ZnF2 surface with (110) orientation, ligand transfer F* + BBr3 → Br* + BFBr2, which hands Br to a top Zn atom (originally bonded to 5 F), 1.65 nm² slab cell; transition-state theory on rev-vdW-DF2//r2SCAN+rVV10 (remark: r2SCAN+rVV10 missed its lab check on barriers; a higher saddle may lie on the way; a lower path may exist; the products lie above the transition state); lg(k/s⁻¹) at 150 °C, reactant already adsorbed 9.4; lg(k/s⁻¹) at 250 °C, reactant already adsorbed 10.2; lg(k/s⁻¹) at 350 °C, reactant already adsorbed 10.7
GaN:F (P6_3mc, N_F = 6.1×10²⁰ cm⁻³, substitutional on 1.39% of the N sublattice), periodic array of neutral dopants, at the undoped r2SCAN lattice, lowest competing form, site symmetry m; DFT (r2SCAN) (remark: not checked against measurements); energy relative to the preferred form with site symmetry m 0.01 eV; interatomic distance from F averaged over its first nearest neighbors (1NN) 2.237 angstrom; smallest interatomic separation between F and its nearest neighbors (NN) 1.890 angstrom; maximum nearest-neighbour distance of F 2.601 angstrom; distance of F from the ideal lattice position 1.01 angstrom
VN (vanadium(III) nitride) (Fm-3m), under uniaxial tension along [111], all other stress components relaxed; RPBE (remark: in r2SCAN the structure is unstable, or nearly so, even before it's strained); tensile stress (true) at 45% extension 98.7 GPa; tensile stress (true) at 47.5% extension 99.4 GPa; tensile stress (true) at 50% extension 99.6 GPa; tensile stress (true) at 52.5% extension 99.4 GPa; tensile stress (true) at 55% extension 98.6 GPa; tensile stress (true) at 57.5% extension 97.0 GPa
α-cristobalite SiO2(101) slab bearing 4.9 single silanols (≡Si-OH) per square nanometer of surface, band of the bend of OH bonded to Si (one mode per cell) at the reacting site after the step La-O-H* + Hf(NMe2)4 → La-O-Hf(NMe2)3* + HNMe2 (earlier: LaCp3 binds at O-H and loses Cp as CpH, then H2O replaces the grafted group's Cp with OH, releasing CpH (twice)), 1.6 nm² per periodic cell; r2SCAN+rVV10 (remark: such values missed their lab check in r2SCAN+rVV10; other bonds also changed, which the equation doesn't show; the product may have lower forms); ν̃_harm 987 cm^-1; harmonic wavenumber ν̃ of the deuterated analogue (D instead of H) 774 cm^-1
theta-aluminum(III) oxide (C2/m), F–H defect pair (F_O–H_i), charge -1, spin 1/2, on the O site with 3 Al at a mean 1.83 Å, about C1 symmetry, nucleus: Al with 6 O at 1.79 to 2.03 Å, 3.24 Å from the atom with the most spin; r2SCAN on HSE06 geometries (remark: this charge is never the stable one; the isotropic part lacks core polarization); ²⁷Al isotropic hyperfine coupling constant 75.3 MHz; ²⁷Al anisotropic hyperfine constant b (A∥ = a + 2b) 2.62 MHz
rutile SnO2 (P42/mnm), vanadium (V, which isn't a vacancy) on Sn's site, net spin 1 μB at charge +2 and 0 μB at charge +1; hybrid DFT (HSE06) (remark: such values missed their lab check); effective phonon energy at charge +2, +2/+1 configuration coordinate 26 meV; Franck–Condon energy EFC in final charge state +1, from the ground-state geometry of initial charge state +2 1.27 eV; Huang–Rhys S of the final charge state +1 after a vertical transition at the geometry of charge state +2 41; effective phonon energy at charge +1, +2/+1 configuration coordinate 26 meV; FWHM at 0 K of the luminescence from electron capture by a centre of charge +2 0.49 eV
a-InGaZnO (In:Ga:Zn = 2:1:3), Zn atom (bonded to 4 O; 3.39 Å from the defect) at interstitial H (charge -1; as H on metal; nearest metals Zn at 1.7 Å, In at 1.9 Å, Zn at 2.9 Å, Zn at 3.4 Å and Ga at 3.5 Å); DFT (r2SCAN) (remark: not checked against measurements; a learned potential made the glass; usually not the lowest form at this charge; includes a lasting rearrangement of the glass; without the cell's charged background, about 0.2 eV higher per unit of positive charge; with the core hole its sign may differ); Zn 1s binding energy shift in the initial-state approximation, relative to the Zn mean in the pristine film 0.22 eV; initial-state chemical shift of the Zn 1s XPS binding energy from the same atom's defect-free value 0.01 eV
o-hafnium(IV) oxide (Pca2_1), Y–vacancy defect pair (Y_Hf–v_O), energetically preferred configuration in each charge state; hybrid DFT (HSE06) (remark: the supercell may bias an open shell's anisotropy; not checked against measurements); ΔEf (q = 0) at a hydrostatic volume change ΔV/V0 = -1.5% 85 meV; ΔEf (q = 0) at a hydrostatic volume change ΔV/V0 = +1.5% -87 meV; formation energy at -2% (001) biaxial strain relative to the unstrained crystal, q = 0 86 meV; formation energy at +2% (001) biaxial strain relative to the unstrained crystal, q = 0 -118 meV; formation energy change ΔE_form of the defect in charge state 0 (uniaxial stress ∥ [100], -1% strain) 14 meV; formation energy change ΔE_form of the defect in charge state 0 (uniaxial stress ∥ [100], +1% strain) -16 meV
Ni3Si (Pm-3m), Mo migration by the interstitial mechanism; optB86b-vdW on r2SCAN geometries (remark: not checked against measurements); 3D migration barrier 1.42 eV; transition-state solution energy of Mo, highest saddle, vs. elemental bulk Mo 5.91 eV
HF/Rh(100) adsorption system; RPBE//rev-vdW-DF2 (remark: the same calculation in rev-vdW-DF2 missed its lab check); E_ads (negative if bound) -0.03 eV
MoC (molybdenum monocarbide) (P-6m2), vacancy-assisted Os migration, C-site substitutional–vacancy pair, vacancy also on the C site; DFT (r2SCAN) (remark: this method missed its lab check); diffusion activation energy at constant vacancy concentration 1.95 eV
VSi2 (vanadium disilicide) (P6_222), one B atom captured by the V monovacancy, 4 Si and 3 V around B, counting V vacancy formation relative to pure V, B supplied by B2H6 with loss of H2; PBEsol on rescaled r2SCAN geometries (remark: not checked against measurements); solution energy E_sol excluding zero-point energy 4.27 eV; heat of solution with the ZPE correction calculated in r2SCAN 3.96 eV
non-crystalline Ga-Zn oxide of metal composition Ga:Zn = 2:1, O atom (bonded to 3 Ga; 2.47 Å from the defect) at interstitial H (charge -1; as H on metal; nearest metals Ga at 1.6 Å, Zn at 1.8 Å, Ga at 2.9 Å, Ga at 3.2 Å and Zn at 3.2 Å); LAK on r2SCAN geometries (remark: such values missed their lab check; a learned potential made the glass; usually not the lowest form at this charge); NQCC C_Q for ¹⁷O -4.33 MHz
non-crystalline In-Zn oxide of metal composition In:Zn = 1:3, O atom (bonded to 1 In and 3 Zn; 3.33 Å from the defect) at an O vacancy (charge 0; the missing O was bonded to 4 Zn; nearest metals Zn at 1.2 Å, Zn at 1.5 Å, Zn at 2.6 Å, Zn at 3.0 Å and Zn at 3.0 Å); HSE06 on r2SCAN geometries (remark: such values missed their lab check; a learned potential made the glass; it may ionize in a larger cell; includes a lasting rearrangement of the glass); NQCC C_Q for ¹⁷O 2.27 MHz
a-InGaZnO (In:Ga:Zn = 3:2:1), Zn atom (bonded to 4 O at 1.88 to 2.03 Å), quenched structure 5, no defects; r2SCAN with semicore states (remark: such values missed their lab check; a learned potential made the glass); ⁶⁷Zn NQCC (C_Q) -23.0 MHz
OH⁻-induced Ge–Ge cleavage of Ge(GeH3)(OH)2-GeH3 in water (cluster model for Ge), no added explicit water, 1 mol L⁻¹ etchant, associative reaction path; ωB97M-V/SMD//B3LYP-D4 (remark: this method missed its lab check; with so few waters the separated reactants lie too high, so the etchant seems too reactive); electronic energy of the post-reaction complex with respect to the separated reactants -58.8 kJ/mol
SiH4 adsorbed on Mo(110) precovered with 2.3 acac per nm², 1.75 nm² cell, acac: acetylacetonate; r2SCAN+rVV10//rev-vdW-DF2 (remark: the same calculation in rev-vdW-DF2 missed its lab check on clean surfaces; an adsorbed state may be short-lived; it may split as it lands; the layer has a lower arrangement that the search missed; the clean surface's cell may differ in width); shift in adsorption energy vs. the clean surface (positive if weaker) 0.12 eV
low-density a-InGaZnO4 model with ρ = 4.75 g·cm⁻³, O atom (neighbours Ga at 1.94 Å (which has 4 O), Zn at 2.00 Å (4 O), In at 2.17 Å (5 O), In at 2.25 Å (5 O); 1.8 Å from the defect) at an O vacancy (charge +2; the missing O was bonded to 2 In and 1 Ga; nearest metals Ga at 1.7 Å, In at 2.5 Å, In at 2.7 Å, Zn at 3.1 Å and In at 3.4 Å), broadened by 1 eV, energy scale aligned to the experimental peak of ZnO; r2SCAN with half a core hole (remark: not checked against measurements; a learned potential made the glass); O K-edge absorption cross section at the 1st of 3 peaks 1.07 Mb; O K-edge XAS peak cross-section (peak 2 of 3) 1.07 Mb; oxygen K-edge X-ray absorption cross section at peak 3 of 3 0.50 Mb
BaF2 (barium difluoride) (Fm-3m), CaF2-type, under pure shear stress on (001) along [100]; DFT (r2SCAN) (remark: past the first instability in r2SCAN); bond length d of the most stretched F–F pair at a shear strain of 31.5% 3.522 angstrom; bond length d of the most stretched F–F pair at a shear strain of 35% 3.558 angstrom; bond length d of the most stretched F–F pair at a shear strain of 38.5% 3.598 angstrom; bond length d of the most stretched F–F pair at a shear strain of 42% 3.633 angstrom; bond length d of the most stretched F–F pair at a shear strain of 45.5% 3.677 angstrom
bare Ir(111), ordered monolayer of the alkyne C8H6 (R-C≡CH → RCC* + ½ H2, R = phenyl), 5.24 molecules per nm², 2 per cell; BEEF-vdW on rev-vdW-DF2 geometries (remark: this kind of calculation missed its lab check; such changes were mostly too negative); ΔΦ -2.40 eV
non-crystalline In-Zn oxide of metal composition In:Zn = 1:5, O atom (bonded to 2 In and 2 Zn; 3.16 Å from the defect) at interstitial H (charge -1; as H on metal; nearest metals Zn at 1.7 Å, Zn at 1.7 Å, Zn at 2.9 Å, Zn at 3.1 Å and Zn at 3.2 Å); DFT (r2SCAN) (remark: such values missed their lab check; a learned potential made the glass; usually not the lowest form at this charge; the sign means little, as η is near 1); NQCC C_Q for ¹⁷O 2.55 MHz; η (EFG) 0.90
water-induced Ge–O bond scission in aqueous Ge(OH)3-OGe(OH)3 (a molecular model of GeO2), cluster-continuum, 1 added explicit waters, pure H2O, addition–elimination via an adduct; r2SCAN-D4/SMD//B3LYP-D4 (remark: this method missed its lab check); ΔG(separated reactants → reactant complex) at 25 °C 3.1 kJ/mol; ΔG of the adduct intermediate with respect to the separate reactants at 25 °C 23.0 kJ/mol; ΔG‡ of TS2 (Ge–O scission with 2 H transfers, 25 °C) measured from the separated reactants 54.6 kJ/mol; Gibbs energy ΔG of the post-reactive complex relative to the reactants at infinite separation (25 °C) 10.6 kJ/mol
a-InGaZnO (In:Ga:Zn = 10:1:1), O atom (bonded to 2 In and 1 Ga at 1.87 to 2.51 Å), quenched structure 6, no defects; LAK on r2SCAN geometries (remark: such values missed their lab check; a learned potential made the glass); NQCC C_Q for ¹⁷O 3.86 MHz
amorphous SiOCN with 11% H (modelled as Si40O40N18C10H14), reaction Si-C + CH3OH → Si-OCH3 + H-C of one molecule with one Si-C bond, at one 1.86 Å bond picked as typical, with the attacked Si bonded to 2 O, 1 N and 1 C, and the leaving C to 2 H and 2 Si at angles of 109°, 110° and 112° to the bond, in the product; r2SCAN+rVV10 (remark: the glass is a bond-switching model; other bonds change too); Bader atomic charge Q of the attacked silicon centre 3.21 e; AIM charge on the departing carbon atom -0.65 e; Bader charge of the oxygen from the molecule -1.43 e; q_Bader(transferred H) -0.02 e